[HSE06 on r2SCAN+rVV10 geometries] a free-standing (011) film of 4 cation layers cut from polar orthorhombic (Pca21) Hf0.5Zr0.5O2, polar axis c, Hf and Zr in alternate planes, bare (remark: not checked against measurements; it may have no barrier to the lower form; only metastable; the k-mesh can miss a band edge): ionization potential (IP) on the positive-polarization side = 6.47 eV, IE of the P⁻ face = 7.01 eV, χ (P⁺ surface) = 1.53 eV, electron affinity (negative polarization face) = 2.07 eV, theoretical Eg (counting any surface states) = 4.95 eV
[r2SCAN+rVV10] substrate-free HfO2 film 5 cation layers thick, cut parallel to the (101) plane of the tetragonal P42/nmc crystal, 1 oxygen per 45 Å² of each face exchanged for 2 chlorine apiece, indices for lattice parameters 3.6, 3.6 and 5.2 Å (remark: the same calculation in HSE06 missed its lab check; the k-mesh can miss a band edge): bulk-referenced ionization potential (average of the two surfaces) = 8.69 eV
[one-shot HSE06 on r2SCAN+rVV10 orbitals and geometries] antipolar Pbca ZrO2 (201) slab in vacuum (5 cation layers), orientation given in the axes of a 10.1 × 5.3 × 5.1 Å cell, both faces clean (remark: this method missed its lab check; it may have no barrier to the lower form; only metastable; the k-mesh can miss a band edge): E_vac − E_VBM(bulk) on the side with the higher vacuum level = 7.73 eV, ionisation potential from the bulk valence band maximum at the lower-vacuum-level face = 7.44 eV